Computed values

We ran r²SCAN+rVV10 on orthorhombic phosphorus heptabromide (110) (space group Pnma, #62) (top layer Br, then a half layer of Br, Br, P, a half layer of Br, 2 Br and Br) and found that its isotropic part of the surface stress tensor (positive for tension) is 0.2 N/m.
We ran r²SCAN+rVV10 on the (-111) surface of BiTe2Br4 (space group P-1) (ending in Br over Br and Br) and found that its isotropic part of the surface stress tensor (positive for tension) is 0.2 N/m.
We ran DFT (r2SCAN) on the (001) surface of ScAlGe (space group Cmcm) (ending in half a plane of Al over ScGe) and found that its isotropic part of the surface stress tensor (positive for tension) is 1.6 N/m.
When orthorhombic ClO3PbV (100) (space group Pnma, #62) (top layer Pb, then O) is calculated with r²SCAN+rVV10, the isotropic part of the surface stress tensor (positive for tension) is -0.4 N/m.
When rhombohedral Hf2MgRh4Zn (0001) (space group R-3m, #166) (top layer a half layer of Mg, then Rh) is calculated with DFT (r2SCAN), the isotropic part of the surface stress tensor (positive for tension) is 1.6 N/m.
We ran r²SCAN+rVV10 on the (11-1) surface of Bi4Sb2S9 (space group C2/c) (ending in half a plane of Bi2S2 over S) and found that its isotropic part of the surface stress tensor (positive for tension) is -0.1 N/m.
When orthorhombic BaGe2Ru2 (001) (space group Fddd, #70) (top layer a half layer of Ru, then BaGe2) is calculated with DFT (r2SCAN), the isotropic part of the surface stress tensor (positive for tension) is 1.2 N/m.
When full-Heusler HfNi2Sn (110) (space group Fm-3m, #225) (top layer HfNi2Sn, then HfNi2Sn) is calculated with DFT (r2SCAN), the isotropic part of the surface stress tensor (positive for tension) is 3.0 N/m.
We ran DFT (r2SCAN) on orthorhombic CoPu3 (010) (space group Cmcm, #63) (top layer Pu, then 2 Pu) and found that its isotropic part of the surface stress tensor (positive for tension) is 0.1 N/m.
When orthorhombic Co5LaP3 (130) (space group Cmcm, #63) (top layer P (out of Co2P), then a half layer of La, 2 Co, 2 Co (out of Co2P) and 2 P) is calculated with DFT (r2SCAN), the isotropic part of the surface stress tensor (positive for tension) is 0.6 N/m.
We ran DFT (r2SCAN) on hexagonal AlPb3Zr5 (10-11) (space group P63/mcm, #193) (top layer a half layer of Zr2Al, then Pb) and found that its isotropic part of the surface stress tensor (positive for tension) is 1.8 N/m.
We ran DFT (r2SCAN) on orthorhombic Cu2Lu (011) (space group Imma, #74) (top layer LuCu, then Cu) and found that its isotropic part of the surface stress tensor (positive for tension) is 0.7 N/m.